compound  symmetry  functional  result
orthorhombic AlCoZr  Pnma, No. 62  r²SCAN  interband ε2 (3 eV) 16; interband ε2 (5 eV) 7.5
tetragonal ZnPt2Ta  P4/mmm, No. 123  r²SCAN  interband ε2 (3 eV) 15; interband ε2 (5 eV) 10
monoclinic Bi2Pd2Sr  P2_1/m, No. 11  r2SCAN+rVV10  interband ε2 (3 eV) 9.0; interband ε2 (5 eV) 7.1
tetragonal elemental antimony  I4_1/amd, No. 141  r2SCAN+rVV10  interband ε2 (3 eV) 5.6; interband ε2 (5 eV) 4.0
cubic ZnMgSrBa  F-43m, No. 216  r²SCAN  interband ε2 (3 eV) 5.6; interband ε2 (5 eV) 2.2
Ti2W2C3  C2/m  r²SCAN  interband ε2 (3 eV) 17; interband ε2 (5 eV) 12
HfZrMnCo  F-43m  r²SCAN  interband ε2 (3 eV) 22; interband ε2 (5 eV) 11
cubic PtCa2  Fm-3m, No. 225  r²SCAN  interband ε2 (0.5 eV) 21; interband ε2 (0.75 eV) 26; interband ε2 (1 eV) 28; interband ε2 (1.25 eV) 28; interband ε2 (1.5 eV) 28; interband ε2 (2 eV) 16
tetragonal Pt4IrMg5  P4/mmm, No. 123  r²SCAN  interband ε2 (0.5 eV) 97; interband ε2 (0.75 eV) 49; interband ε2 (1 eV) 35; interband ε2 (1.25 eV) 27; interband ε2 (1.5 eV) 23; interband ε2 (2 eV) 16
orthorhombic AuCu2Ni  Pmmm, No. 47  r²SCAN  interband ε2 (3 eV) 9.0; interband ε2 (5 eV) 5.8
orthorhombic Bi3RhCa  Amm2, No. 38  r2SCAN+rVV10  interband ε2 (3 eV) 13; interband ε2 (5 eV) 6.3
K2NiF4-type SRO214  -  r²SCAN  interband ε2 (0.5 eV) 0.63; interband ε2 (0.75 eV) 0.14; interband ε2 (1 eV) 0.07; interband ε2 (1.25 eV) 0.02; interband ε2 (1.5 eV) 0.01; interband ε2 (2 eV) 0.09
YNi3Rh2  Cmmm  r²SCAN  interband ε2 (0.5 eV) 99; interband ε2 (0.75 eV) 75; interband ε2 (1 eV) 60; interband ε2 (1.25 eV) 38; interband ε2 (1.5 eV) 31; interband ε2 (2 eV) 25
orthorhombic InSr4Ge3  Pmm2, No. 25  r²SCAN  interband ε2 (0.5 eV) 11; interband ε2 (0.75 eV) 6.9; interband ε2 (1 eV) 8.6; interband ε2 (1.25 eV) 6.7; interband ε2 (1.5 eV) 9.2; interband ε2 (2 eV) 12
rhombohedral Al4IrCo2  R-3m, No. 166  r²SCAN  interband ε2 (3 eV) 8.5; interband ε2 (5 eV) 8.9
trigonal Ga2Au4Mg2Sr3  P-3m1, No. 164  r²SCAN  interband ε2 (3 eV) 3.2; interband ε2 (5 eV) 4.9
orthorhombic Cu3Sr2  Cmcm, No. 63  r²SCAN  interband ε2 (3 eV) 6.4; interband ε2 (5 eV) 2.4
tetragonal Rh2TaHf3  P4/mmm, No. 123  r²SCAN  interband ε2 (0.5 eV) 63; interband ε2 (0.75 eV) 53; interband ε2 (1 eV) 49; interband ε2 (1.25 eV) 39; interband ε2 (1.5 eV) 31; interband ε2 (2 eV) 14
BaAu2Sn  R-3m  r²SCAN  interband ε2 (0.5 eV) 37; interband ε2 (0.75 eV) 40; interband ε2 (1 eV) 33; interband ε2 (1.25 eV) 14; interband ε2 (1.5 eV) 9.2; interband ε2 (2 eV) 5.6
Cr2Ni3Rh3  Pmmm  r²SCAN  interband ε2 (0.5 eV) 99; interband ε2 (0.75 eV) 51; interband ε2 (1 eV) 39; interband ε2 (1.25 eV) 38; interband ε2 (1.5 eV) 39; interband ε2 (2 eV) 45
Mn2CrSi  Fm-3m  r²SCAN  interband ε2 (0.5 eV) 37; interband ε2 (0.75 eV) 16; interband ε2 (1 eV) 16; interband ε2 (1.25 eV) 16; interband ε2 (1.5 eV) 14; interband ε2 (2 eV) 19
orthorhombic AuCu5Y6  Cmmm, No. 65  r²SCAN  interband ε2 (3 eV) 6.1; interband ε2 (5 eV) 8.4
tetragonal Sn3AgTe4  I4/mmm, No. 139  r2SCAN+rVV10  interband ε2 (0.5 eV) 46; interband ε2 (0.75 eV) 19; interband ε2 (1 eV) 17; interband ε2 (1.25 eV) 32; interband ε2 (1.5 eV) 41; interband ε2 (2 eV) 36
tetragonal InRu5Y2Si2  P4/mbm, No. 127  r²SCAN  interband ε2 (3 eV) 16; interband ε2 (5 eV) 9.9